Relaxed structures from a DFT study of Sn on Si's site at the Frank partial of vacancy type in Si (Fd-3m)

They can include metastable forms and reference structures, such as a clean host or a free molecule. Learned potentials proposed many of the starting structures, and made any amorphous part.

The defect in the dipole's cell (Si615Sn), relaxed in r2SCAN:
616
Lattice="21.269 -20.057 -2.2998 19.0102 20.057 1.6686 0 0 15.3992" pbc="T T T"
Si 31.867 -7.051 -0.557
Si 34.044 -6.046 -0.588
Si 34.059 -3.651 -0.613
Si 29.587 -3.136 -0.605
Si 36.293 -2.787 -0.622
Si 23.002 -13.383 -0.362
Si 23.03 -11.032 -0.366
Si 29.718 -10.592 -0.448
Si 25.259 -10.159 -0.396
Si 25.289 -7.8 -0.396
Si 20.732 -7.301 -0.359
Si 27.482 -6.797 -0.438
Si 20.722 -4.994 -0.355
Si 27.507 -4.422 -0.425
Si 22.922 -4.216 -0.366
Si 18.587 -1.137 -0.368
Si 18.447 -17.277 -0.337
Si 20.719 -16.523 -0.346
Si 20.746 -14.173 -0.341
Si 16.187 -13.326 -0.302
Si 16.199 -10.963 -0.294
Si 18.481 -10.344 -0.33
Si 18.494 -8.026 -0.338
Si 14.018 -6.885 -0.294
Si 14.033 -4.551 -0.33
Si 16.338 -4.172 -0.345
Si 22.722 -1.937 -0.308
Si 11.761 -9.72 -0.195
Si 11.729 -7.332 -0.164
Si 24.825 -1.116 -0.249
Si 7.362 -6.055 -0.084
Si 24.787 1.151 -0.146
Si 27.043 1.47 -0.114
Si 7.395 -3.637 -0.043
Si 9.664 -2.888 -0.048
Si 2.827 -0.38 0.043
Si 7.316 0.44 0.13
Si 9.55 -0.348 0.24
Si 30.774 0.343 1.095
Si 33.008 -0.429 1.181
Si 30.748 -3.888 1.317
Si 32.928 -2.864 1.308
Si 13.173 -1.37 1.276
Si 39.714 -0.378 1.305
Si 37.468 0.396 1.281
Si 30.726 -6.319 1.367
Si 15.45 -1.139 1.432
Si 30.62 2.894 1.378
Si 32.89 3.65 1.367
Si 32.923 6.07 1.408
Si 26.374 -13.253 1.536
Si 26.4 -10.876 1.524
Si 28.58 -9.875 1.484
Si 28.617 -7.485 1.478
Si 24.111 -7.158 1.537
Si 26.291 -3.92 1.525
Si 15.424 1.126 1.53
Si 28.555 7.347 1.488
Si 28.523 9.736 1.519
Si 21.869 -17.285 1.577
Si 24.126 -16.487 1.569
Si 17.322 -14.127 1.615
Si 24.147 -14.124 1.561
Si 19.598 -13.426 1.589
Si 19.622 -11.089 1.591
Si 21.874 -10.324 1.564
Si 15.11 -10.098 1.639
Si 21.887 -7.995 1.562
Si 15.106 -7.754 1.626
Si 17.395 -7.244 1.591
Si 17.416 -4.946 1.58
Si 24.102 -4.838 1.552
Si 19.633 -4.227 1.575
Si 12.965 -3.658 1.593
Si 19.601 -1.92 1.567
Si 21.744 -1.149 1.628
Si 17.53 1.949 1.604
Si 26.245 4.572 1.65
Si 26.264 6.906 1.615
Si 21.802 10.358 1.65
Si 24.083 10.981 1.616
Si 24.097 13.342 1.625
Si 12.837 -10.65 1.712
Si 25.96 -1.667 1.682
Si 21.701 1.151 1.683
Si 17.355 4.228 1.678
Si 23.941 4.19 1.659
Si 12.773 4.424 1.738
Si 19.555 5.006 1.668
Si 19.547 7.313 1.675
Si 14.993 7.809 1.713
Si 21.786 8.04 1.655
Si 15.026 10.169 1.715
Si 17.254 11.044 1.686
Si 17.285 13.396 1.683
Si 19.54 14.188 1.663
Si 19.571 16.538 1.669
Si 21.844 17.293 1.661
Si 8.415 -7.001 1.824
Si 10.659 -6.373 1.786
Si 10.662 -3.954 1.835
Si 23.845 1.92 1.787
Si 12.803 6.802 1.753
Si 10.569 10.602 1.766
Si 3.982 -3.551 1.91
Si 6.252 -2.802 1.899
Si 4 2.803 1.944
Si 10.693 3.148 1.932
Si 6.234 3.663 1.934
Si 6.245 6.058 1.909
Si 8.422 7.06 1.877
Si 6.2 -0.388 2.029
Sn 27.738 0.142 1.994
Si 3.965 0.409 1.98
Si 10.566 0.682 2.221
Si 29.92 -0.74 3.03
Si 12.601 -0.12 3.142
Si 34.097 0.403 3.149
Si 34.059 -3.651 3.239
Si 36.292 -2.787 3.23
Si 36.332 -0.393 3.196
Si 31.866 -7.049 3.294
Si 34.044 -6.046 3.263
Si 29.63 -3.165 3.253
Si 34.037 2.817 3.275
Si 36.307 3.567 3.263
Si 29.625 3.968 3.343
Si 29.718 -10.592 3.402
Si 27.484 -6.79 3.417
Si 27.517 -4.41 3.432
Si 16.445 -1.902 3.378
Si 14.216 1.583 3.449
Si 29.627 6.39 3.389
Si 31.87 7.018 3.35
Si 18.447 -17.277 3.513
Si 20.72 -16.522 3.505
Si 20.747 -14.172 3.51
Si 23.002 -13.382 3.489
Si 16.189 -13.324 3.549
Si 23.031 -11.031 3.484
Si 18.482 -10.343 3.521
Si 25.26 -10.157 3.455
Si 18.495 -8.024 3.513
Si 25.291 -7.798 3.454
Si 20.734 -7.299 3.492
Si 20.725 -4.992 3.497
Si 14.034 -4.551 3.52
Si 16.338 -4.172 3.505
Si 22.925 -4.213 3.489
Si 18.586 -1.137 3.482
Si 18.535 1.163 3.531
Si 25.175 7.776 3.546
Si 25.173 10.119 3.532
Si 27.447 10.668 3.461
Si 16.201 -10.962 3.556
Si 14.018 -6.885 3.556
Si 22.737 -1.932 3.567
Si 24.846 -1.117 3.631
Si 20.676 1.936 3.593
Si 27.316 3.719 3.599
Si 13.972 3.869 3.638
Si 20.648 4.242 3.589
Si 16.16 4.822 3.612
Si 22.865 4.963 3.585
Si 16.159 7.149 3.63
Si 22.886 7.261 3.577
Si 18.385 7.997 3.604
Si 18.405 10.329 3.606
Si 13.885 10.889 3.645
Si 20.658 11.1 3.58
Si 13.914 13.265 3.635
Si 20.686 13.438 3.583
Si 16.141 14.138 3.611
Si 22.963 14.142 3.558
Si 16.165 16.502 3.604
Si 18.422 17.302 3.597
Si 11.761 -9.719 3.655
Si 11.729 -7.331 3.686
Si 24.833 1.151 3.741
Si 11.668 7.497 3.69
Si 11.706 9.886 3.686
Si 7.361 -6.055 3.765
Si 7.395 -3.636 3.807
Si 9.664 -2.887 3.802
Si 9.549 3.896 3.85
Si 9.562 6.327 3.8
Si 2.827 -0.379 3.893
Si 0.582 0.395 3.869
Si 7.369 2.877 3.862
Si 7.315 0.441 3.979
Si 27.085 1.466 4.032
Si 9.549 -0.348 4.089
Si 30.798 0.364 4.984
Si 13.172 -1.37 5.125
Si 33.015 -0.428 5.069
Si 37.469 0.396 5.134
Si 30.73 -6.328 5.228
Si 30.756 -3.903 5.187
Si 32.931 -2.866 5.166
Si 39.715 -0.378 5.155
Si 30.631 2.905 5.227
Si 32.898 3.654 5.219
Si 28.581 -9.877 5.334
Si 28.618 -7.488 5.33
Si 15.449 -1.139 5.282
Si 32.926 6.073 5.259
Si 28.553 7.35 5.338
Si 21.869 -17.285 5.427
Si 24.127 -16.487 5.419
Si 24.147 -14.124 5.411
Si 19.601 -13.421 5.44
Si 26.375 -13.253 5.387
Si 19.626 -11.083 5.44
Si 26.401 -10.877 5.375
Si 21.88 -10.314 5.414
Si 21.898 -7.981 5.412
Si 17.394 -7.245 5.441
Si 24.125 -7.134 5.386
Si 17.413 -4.947 5.431
Si 24.123 -4.806 5.402
Si 19.63 -4.228 5.425
Si 26.314 -3.855 5.378
Si 12.964 -3.658 5.443
Si 19.591 -1.923 5.419
Si 15.423 1.127 5.379
Si 28.523 9.737 5.368
Si 17.325 -14.124 5.465
Si 15.109 -10.099 5.489
Si 15.105 -7.755 5.476
Si 21.729 -1.148 5.484
Si 21.674 1.153 5.534
Si 17.53 1.95 5.452
Si 17.354 4.229 5.527
Si 23.941 4.186 5.509
Si 26.241 4.598 5.512
Si 19.554 5.007 5.517
Si 26.259 6.925 5.475
Si 19.546 7.313 5.525
Si 21.785 8.041 5.504
Si 21.801 10.359 5.499
Si 17.253 11.045 5.535
Si 24.082 10.982 5.466
Si 24.097 13.343 5.474
Si 17.285 13.397 5.533
Si 19.54 14.188 5.512
Si 19.571 16.538 5.519
Si 21.843 17.294 5.51
Si 12.836 -10.651 5.562
Si 10.659 -6.372 5.636
Si 26.071 -1.567 5.556
Si 23.814 1.915 5.632
Si 12.773 4.424 5.587
Si 12.803 6.802 5.602
Si 14.992 7.81 5.562
Si 15.026 10.169 5.564
Si 10.569 10.603 5.617
Si 8.415 -7 5.674
Si 10.661 -3.953 5.685
Si 6.252 -2.802 5.748
Si 8.422 7.06 5.726
Si 3.981 -3.55 5.76
Si 3.965 0.409 5.829
Si 4 2.803 5.794
Si 10.693 3.148 5.781
Si 6.235 3.664 5.784
Si 6.245 6.058 5.759
Si 6.2 -0.388 5.878
Si 27.687 0.132 5.919
Si 10.564 0.682 6.069
Si 29.735 -0.668 6.814
Si 12.598 -0.121 6.991
Si 34.117 0.405 7.012
Si 34.046 -6.048 7.115
Si 34.061 -3.653 7.094
Si 29.599 -3.139 7.092
Si 36.295 -2.788 7.083
Si 36.345 -0.394 7.055
Si 34.042 2.819 7.128
Si 36.31 3.569 7.115
Si 31.87 -7.055 7.15
Si 16.44 -1.903 7.229
Si 29.622 3.967 7.19
Si 29.624 6.388 7.237
Si 31.869 7.017 7.199
Si 23.003 -13.381 7.339
Si 23.032 -11.029 7.334
Si 29.719 -10.593 7.253
Si 25.26 -10.155 7.304
Si 25.292 -7.795 7.304
Si 20.736 -7.298 7.341
Si 27.483 -6.79 7.266
Si 20.726 -4.991 7.346
Si 27.514 -4.411 7.278
Si 22.926 -4.214 7.336
Si 18.58 -1.136 7.333
Si 14.212 1.583 7.297
Si 27.447 10.669 7.311
Si 18.449 -17.276 7.364
Si 20.721 -16.521 7.355
Si 20.748 -14.171 7.36
Si 16.188 -13.324 7.398
Si 16.201 -10.962 7.406
Si 18.482 -10.342 7.37
Si 18.497 -8.024 7.363
Si 14.017 -6.885 7.406
Si 14.032 -4.551 7.37
Si 16.336 -4.173 7.354
Si 22.746 -1.934 7.405
Si 18.527 1.164 7.384
Si 20.666 1.938 7.448
Si 27.317 3.675 7.425
Si 20.645 4.244 7.44
Si 22.863 4.963 7.433
Si 22.885 7.261 7.426
Si 25.171 7.785 7.401
Si 25.171 10.126 7.386
Si 20.657 11.101 7.429
Si 20.686 13.439 7.432
Si 22.962 14.144 7.407
Si 18.423 17.302 7.447
Si 11.76 -9.72 7.505
Si 11.728 -7.332 7.536
Si 24.854 -1.11 7.472
Si 13.971 3.87 7.487
Si 16.158 4.822 7.461
Si 16.158 7.149 7.479
Si 11.668 7.497 7.54
Si 18.384 7.998 7.454
Si 11.706 9.886 7.536
Si 18.404 10.33 7.455
Si 13.886 10.888 7.496
Si 13.914 13.265 7.485
Si 16.141 14.138 7.461
Si 16.166 16.501 7.455
Si 7.361 -6.054 7.615
Si 24.82 1.155 7.576
Si 9.562 6.327 7.65
Si 7.395 -3.636 7.656
Si 9.663 -2.887 7.651
Si 2.828 -0.379 7.743
Si 0.582 0.395 7.72
Si 7.369 2.877 7.712
Si 9.549 3.896 7.699
Si 7.316 0.441 7.829
Si 27.097 1.388 7.764
Si 9.549 -0.347 7.939
Si 30.743 0.362 8.793
Si 32.98 -0.426 8.898
Si 30.74 -3.883 9.026
Si 32.922 -2.864 9.012
Si 13.167 -1.369 8.975
Si 39.719 -0.379 9.008
Si 37.476 0.396 8.988
Si 30.726 -6.316 9.072
Si 15.443 -1.139 9.131
Si 30.623 2.903 9.074
Si 32.893 3.652 9.068
Si 32.924 6.071 9.108
Si 26.375 -13.252 9.236
Si 26.401 -10.875 9.224
Si 28.581 -9.875 9.184
Si 28.618 -7.484 9.178
Si 24.125 -7.134 9.236
Si 26.311 -3.856 9.226
Si 15.416 1.127 9.228
Si 28.553 7.348 9.186
Si 28.522 9.736 9.217
Si 21.871 -17.285 9.277
Si 24.128 -16.486 9.269
Si 17.324 -14.125 9.315
Si 24.148 -14.123 9.26
Si 19.601 -13.422 9.289
Si 19.626 -11.083 9.29
Si 21.88 -10.314 9.263
Si 15.109 -10.099 9.338
Si 21.898 -7.981 9.261
Si 15.105 -7.755 9.325
Si 17.395 -7.245 9.29
Si 17.414 -4.947 9.279
Si 24.121 -4.807 9.25
Si 19.631 -4.228 9.273
Si 12.963 -3.658 9.293
Si 19.597 -1.922 9.264
Si 21.739 -1.149 9.325
Si 17.52 1.951 9.302
Si 26.245 4.571 9.345
Si 26.263 6.906 9.313
Si 21.8 10.361 9.349
Si 24.079 10.989 9.315
Si 24.096 13.348 9.324
Si 12.836 -10.651 9.411
Si 26.063 -1.57 9.402
Si 21.683 1.151 9.378
Si 17.351 4.23 9.377
Si 23.94 4.188 9.358
Si 12.773 4.424 9.437
Si 19.55 5.009 9.366
Si 19.544 7.315 9.374
Si 14.993 7.809 9.413
Si 21.783 8.042 9.353
Si 15.026 10.169 9.415
Si 17.254 11.044 9.386
Si 17.285 13.396 9.383
Si 19.54 14.188 9.362
Si 19.571 16.538 9.369
Si 21.844 17.294 9.361
Si 8.415 -7 9.523
Si 10.658 -6.373 9.486
Si 10.66 -3.954 9.534
Si 23.824 1.918 9.479
Si 12.803 6.802 9.452
Si 10.571 10.599 9.47
Si 3.982 -3.55 9.611
Si 6.252 -2.802 9.599
Si 4.001 2.803 9.644
Si 10.693 3.148 9.631
Si 6.235 3.663 9.634
Si 6.245 6.058 9.609
Si 8.423 7.059 9.577
Si 6.201 -0.388 9.728
Si 27.682 0.13 9.722
Si 3.967 0.409 9.679
Si 10.565 0.682 9.92
Si 29.721 -0.666 10.655
Si 12.599 -0.121 10.844
Si 34.093 0.403 10.848
Si 34.055 -3.65 10.94
Si 29.592 -3.135 10.942
Si 36.29 -2.788 10.931
Si 36.33 -0.394 10.896
Si 31.866 -7.048 10.995
Si 34.044 -6.045 10.963
Si 34.037 2.818 10.976
Si 36.307 3.568 10.963
Si 29.621 3.97 11.038
Si 31.869 7.017 11.049
Si 29.719 -10.593 11.101
Si 27.482 -6.789 11.115
Si 27.51 -4.411 11.128
Si 16.438 -1.903 11.074
Si 29.625 6.39 11.086
Si 18.448 -17.276 11.212
Si 20.72 -16.522 11.204
Si 20.747 -14.172 11.209
Si 23.003 -13.381 11.188
Si 16.188 -13.325 11.248
Si 23.032 -11.029 11.183
Si 18.482 -10.343 11.22
Si 25.26 -10.155 11.154
Si 18.496 -8.024 11.212
Si 25.291 -7.796 11.153
Si 20.735 -7.299 11.191
Si 20.724 -4.992 11.195
Si 14.031 -4.552 11.219
Si 16.336 -4.173 11.203
Si 22.924 -4.215 11.184
Si 18.578 -1.137 11.175
Si 18.522 1.163 11.228
Si 14.214 1.583 11.152
Si 25.17 7.785 11.235
Si 25.171 10.126 11.228
Si 27.447 10.668 11.16
Si 16.2 -10.962 11.255
Si 14.017 -6.886 11.255
Si 22.743 -1.936 11.253
Si 24.851 -1.114 11.32
Si 20.661 1.939 11.286
Si 27.316 3.677 11.268
Si 13.971 3.869 11.338
Si 20.643 4.245 11.286
Si 16.159 4.821 11.313
Si 22.861 4.965 11.281
Si 16.158 7.148 11.33
Si 22.884 7.263 11.274
Si 18.384 7.997 11.305
Si 18.405 10.329 11.306
Si 13.886 10.887 11.346
Si 20.658 11.1 11.28
Si 13.915 13.264 11.337
Si 20.686 13.439 11.282
Si 16.142 14.137 11.312
Si 22.962 14.144 11.259
Si 16.167 16.5 11.307
Si 18.424 17.301 11.298
Si 11.761 -9.719 11.354
Si 11.728 -7.332 11.385
Si 24.821 1.152 11.423
Si 11.669 7.495 11.391
Si 11.708 9.884 11.388
Si 7.361 -6.055 11.465
Si 7.395 -3.636 11.506
Si 9.664 -2.888 11.501
Si 9.55 3.894 11.55
Si 9.563 6.325 11.5
Si 2.832 -0.38 11.593
Si 0.588 0.395 11.569
Si 27.1 1.385 11.571
Si 7.369 2.877 11.562
Si 7.316 0.44 11.679
Si 9.55 -0.348 11.789
Si 30.739 0.362 12.64
Si 32.976 -0.426 12.746
Si 13.173 -1.37 12.826
Si 37.475 0.396 12.828
Si 30.724 -6.315 12.921
Si 30.735 -3.882 12.876
Si 32.918 -2.864 12.862
Si 39.719 -0.378 12.852
Si 30.621 2.903 12.922
Si 32.891 3.652 12.917
Si 28.581 -9.877 13.031
Si 28.619 -7.489 13.025
Si 15.45 -1.139 12.982
Si 32.924 6.072 12.957
Si 28.554 7.348 13.036
Si 21.869 -17.285 13.126
Si 24.126 -16.487 13.118
Si 24.147 -14.124 13.11
Si 19.6 -13.422 13.139
Si 26.374 -13.253 13.085
Si 19.625 -11.084 13.14
Si 26.401 -10.877 13.073
Si 21.879 -10.315 13.113
Si 21.896 -7.983 13.111
Si 17.394 -7.245 13.14
Si 24.123 -7.136 13.086
Si 17.412 -4.948 13.129
Si 24.118 -4.809 13.1
Si 19.629 -4.229 13.122
Si 26.308 -3.858 13.076
Si 12.964 -3.659 13.143
Si 19.585 -1.924 13.108
Si 15.424 1.126 13.08
Si 28.524 9.737 13.068
Si 17.323 -14.125 13.164
Si 15.109 -10.099 13.188
Si 15.105 -7.755 13.175
Si 26.061 -1.57 13.248
Si 21.723 -1.149 13.165
Si 21.665 1.151 13.217
Si 17.532 1.949 13.156
Si 17.354 4.228 13.227
Si 23.937 4.189 13.205
Si 26.236 4.6 13.172
Si 19.554 5.006 13.217
Si 26.258 6.925 13.15
Si 19.546 7.313 13.225
Si 21.785 8.041 13.204
Si 21.801 10.359 13.199
Si 17.254 11.043 13.236
Si 24.082 10.981 13.165
Si 24.097 13.343 13.174
Si 17.286 13.395 13.233
Si 19.541 14.188 13.213
Si 19.573 16.538 13.219
Si 21.845 17.294 13.211
Si 12.837 -10.65 13.261
Si 10.658 -6.373 13.336
Si 23.802 1.918 13.313
Si 12.774 4.423 13.288
Si 12.804 6.8 13.303
Si 14.993 7.809 13.263
Si 15.027 10.168 13.265
Si 10.569 10.603 13.318
Si 8.415 -7.001 13.373
Si 10.661 -3.954 13.385
Si 6.252 -2.802 13.449
Si 8.423 7.059 13.426
Si 3.983 -3.551 13.46
Si 27.689 0.13 13.528
Si 3.967 0.409 13.53
Si 4.001 2.803 13.494
Si 10.693 3.148 13.481
Si 6.235 3.663 13.484
Si 6.245 6.058 13.458
Si 6.201 -0.388 13.579
Si 10.566 0.682 13.77
Si 29.717 -0.668 14.507
Si 36.341 -0.394 14.738
Si 12.601 -0.121 14.693
Si 34.111 0.406 14.684
Si 34.038 2.818 14.823
Si 36.307 3.568 14.812
Si 16.446 -1.902 14.928
Si 29.624 3.967 14.89
Si 29.628 6.389 14.938
Si 31.871 7.019 14.899
Si 14.216 1.583 15
Si 27.447 10.667 15.011
Si 18.538 1.163 15.085
Si 20.681 1.935 15.148
Si 27.307 3.74 15.092
Si 20.648 4.242 15.138
Si 22.865 4.963 15.132
Si 22.887 7.261 15.125
Si 25.175 7.774 15.093
Si 25.173 10.118 15.082
Si 20.659 11.099 15.13
Si 20.687 13.438 15.133
Si 22.963 14.142 15.108
Si 18.424 17.301 15.146
Si 13.972 3.869 15.188
Si 16.16 4.821 15.163
Si 16.159 7.148 15.18
Si 11.669 7.496 15.24
Si 18.385 7.996 15.155
Si 11.707 9.885 15.235
Si 18.405 10.329 15.156
Si 13.886 10.888 15.195
Si 13.915 13.265 15.184
Si 16.142 14.138 15.161
Si 16.167 16.501 15.153
Si 9.562 6.327 15.35
Si 0.582 0.395 15.419
Si 7.369 2.877 15.412
Si 9.549 3.895 15.4
